Simulation summary

[r²SCAN+U shifted to the HSE06 gap] BaCoO3 (space group Cmcm): calculated onset above band gap = 0.45 eV, onset of direct absorption at 10 per μm = 3.07 eV, direct absorption at 589 nm = 0.00 per μm, efficiency of an ideal solar cell 0.5 μm thick by direct absorption = 7.8 %
[r²SCAN shifted to the HSE06 gap] TlCd3(CO3)4 (space group No. 155): calculated onset above band gap = 0.11 eV, onset of direct absorption at 10 per μm = 1.22 eV, direct absorption at 589 nm = 5.4 per μm, efficiency of an ideal solar cell 0.5 μm thick by direct absorption = 20.5 %
[r²SCAN shifted to the HSE06 gap + spin-orbit coupling] Bi4Sb2S9 (space group No. 15): calculated onset above band gap = 0.25 eV, onset of direct absorption at 10 per μm = 2.04 eV, direct absorption at 589 nm = 14 per μm, efficiency of an ideal solar cell 0.5 μm thick by direct absorption = 21.1 %
[r²SCAN+rVV10 shifted to the HSE06 gap] RbK2AlAs2 (space group No. 72): calculated onset above band gap = 0.48 eV, onset of direct absorption at 10 per μm = 2.22 eV, direct absorption at 589 nm = 7.5 per μm, efficiency of an ideal solar cell 0.5 μm thick by direct absorption = 19.2 %
[r²SCAN+rVV10 shifted to the HSE06 gap] SrCeBr6 (space group No. 12): calculated onset above band gap = 0.16 eV, onset of direct absorption at 10 per μm = 2.66 eV, direct absorption at 589 nm = 0.00 per μm, efficiency of an ideal solar cell 0.5 μm thick by direct absorption = 11.1 %
[r²SCAN+rVV10 shifted to the HSE06 gap] Tl2PtBr4Cl2 (space group C2/m): calculated onset above band gap = 0.52 eV, onset of direct absorption at 10 per μm = 3.08 eV, direct absorption at 589 nm = 0.00 per μm, efficiency of an ideal solar cell 0.5 μm thick by direct absorption = 10.2 %
[r²SCAN+rVV10 shifted to the HSE06 gap] BaAgPuSe3 (space group No. 63): calculated onset above band gap = 0.42 eV, onset of direct absorption at 10 per μm = 2.24 eV, direct absorption at 589 nm = 5.8 per μm, efficiency of an ideal solar cell 0.5 μm thick by direct absorption = 19.0 %
[r²SCAN+rVV10 shifted to the HSE06 gap] Cs2RbTaPo4 (space group No. 121): calculated onset above band gap = 0.03 eV, onset of direct absorption at 10 per μm = 2.30 eV, direct absorption at 589 nm = 6.5 per μm, efficiency of an ideal solar cell 0.5 μm thick by direct absorption = 25.9 %
[r²SCAN+rVV10 shifted to the HSE06 gap] MnScInSe3 (space group No. 63): calculated onset above band gap = 0.32 eV, onset of direct absorption at 10 per μm = 2.43 eV, direct absorption at 589 nm = 4.8 per μm, efficiency of an ideal solar cell 0.5 μm thick by direct absorption = 18.8 %
[r²SCAN+rVV10 shifted to the HSE06 gap] C7H8CuIN2O2 (space group No. 2): calculated onset above band gap = 0.18 eV, onset of direct absorption at 10 per μm = 3.40 eV, direct absorption at 589 nm = 0.00 per μm, efficiency of an ideal solar cell 0.5 μm thick by direct absorption = 12.1 %
[r²SCAN shifted to the HSE06 gap] YVO2(SeO3)2 (space group No. 39): calculated onset above band gap = 0.49 eV, onset of direct absorption at 10 per μm = 3.18 eV, direct absorption at 589 nm = 0.00 per μm, efficiency of an ideal solar cell 0.5 μm thick by direct absorption = 4.2 %
[r²SCAN+rVV10 shifted to the HSE06 gap] CoCd4Po5 (space group No. 82): calculated onset above band gap = 0.03 eV, onset of direct absorption at 10 per μm = 1.30 eV, direct absorption at 589 nm = 15 per μm, efficiency of an ideal solar cell 0.5 μm thick by direct absorption = 23.6 %
[r²SCAN shifted to the HSE06 gap] PaMo2O8 (space group No. 8): calculated onset above band gap = 0.18 eV, onset of direct absorption at 10 per μm = 1.98 eV, direct absorption at 589 nm = 10 per μm, efficiency of an ideal solar cell 0.5 μm thick by direct absorption = 24.0 %
[r²SCAN shifted to the HSE06 gap] Na3Cr3TiS8 (space group No. 166): calculated onset above band gap = 0.03 eV, onset of direct absorption at 10 per μm = 1.90 eV, direct absorption at 589 nm = 19 per μm, efficiency of an ideal solar cell 0.5 μm thick by direct absorption = 26.8 %
[r²SCAN+rVV10 shifted to the HSE06 gap] UBr2F (space group No. 160): calculated onset above band gap = 0.29 eV, onset of direct absorption at 10 per μm = 2.92 eV, direct absorption at 589 nm = 0.00 per μm, efficiency of an ideal solar cell 0.5 μm thick by direct absorption = 10.0 %
[r²SCAN shifted to the HSE06 gap] SrScAsO (space group No. 26): calculated onset above band gap = 0.18 eV, onset of direct absorption at 10 per μm = 2.76 eV, direct absorption at 589 nm = 0.00 per μm, efficiency of an ideal solar cell 0.5 μm thick by direct absorption = 13.8 %
[r²SCAN+rVV10 shifted to the HSE06 gap] FrMnSe2 (space group No. 15): calculated onset above band gap = 0.08 eV, onset of direct absorption at 10 per μm = 1.64 eV, direct absorption at 589 nm = 2.0 per μm, efficiency of an ideal solar cell 0.5 μm thick by direct absorption = 30.3 %
[r²SCAN+rVV10 shifted to the HSE06 gap] CsZnScTe2Se (space group No. 63): calculated onset above band gap = 0.05 eV, onset of direct absorption at 10 per μm = 2.30 eV, direct absorption at 589 nm = 6.0 per μm, efficiency of an ideal solar cell 0.5 μm thick by direct absorption = 25.3 %
[r²SCAN shifted to the HSE06 gap] Ba2CeTa2N6 (space group No. 139): calculated onset above band gap = 0.29 eV, onset of direct absorption at 10 per μm = 2.12 eV, direct absorption at 589 nm = 10 per μm, efficiency of an ideal solar cell 0.5 μm thick by direct absorption = 19.9 %
[r²SCAN+rVV10 shifted to the HSE06 gap] Pb3Bi2Se2S4 (space group No. 166): calculated onset above band gap = 0.51 eV, onset of direct absorption at 10 per μm = 2.06 eV, direct absorption at 589 nm = 11 per μm, efficiency of an ideal solar cell 0.5 μm thick by direct absorption = 21.1 %
[r²SCAN+rVV10 shifted to the HSE06 gap] BaCdSbF (space group No. 129): calculated onset above band gap = 1.42 eV, onset of direct absorption at 10 per μm = 2.67 eV, direct absorption at 589 nm = 0.29 per μm, efficiency of an ideal solar cell 0.5 μm thick by direct absorption = 5.7 %
[r²SCAN+U+rVV10 shifted to the HSE06 gap] MnTcBr6 (space group No. 162): calculated onset above band gap = 0.10 eV, onset of direct absorption at 10 per μm = 2.45 eV, direct absorption at 589 nm = 0.00 per μm, efficiency of an ideal solar cell 0.5 μm thick by direct absorption = 15.5 %
[r²SCAN+U shifted to the HSE06 gap] La2MnCrO6 (space group No. 2): calculated onset above band gap = 0.43 eV, onset of direct absorption at 10 per μm = 4.58 eV, direct absorption at 589 nm = 0.00 per μm, efficiency of an ideal solar cell 0.5 μm thick by direct absorption = 4.4 %
[r²SCAN shifted to the HSE06 gap] ordered CuAlSe1.5S0.5 (space group No. 5): calculated onset above band gap = 0.18 eV, onset of direct absorption at 10 per μm = 3.73 eV, direct absorption at 589 nm = 0.00 per μm, efficiency of an ideal solar cell 0.5 μm thick by direct absorption = 9.9 %